First-principles data

We ran PBEsol on Si: silicon with 1 O and 1 H added, and 1 Si removed, in charge state −1, structure 29355b and found that its energy change from the start is -1.88 eV.